Ru (P63/mmc), open step along [1-100] on the (0001) surface, unreconstructed, one layer high | LDA on rescaled PBEsol geometries (remark: the same calculation in r2SCAN+rVV10 missed its lab check; not converged with the slab's thickness or the k-mesh) | ratio of step energies (this one's per length to that of the close-packed steps (A and B in turn)) 1.14
Al3Sc, open step along [11-2] on the (111) surface, L12 structure, unreconstructed, one layer high | RPBE on rescaled PBEsol geometries (remark: the same calculation in r2SCAN+rVV10 missed its lab check) | ratio of step energies (this one's per length to that of the A step (close-packed, with a square microfacet)) 1.62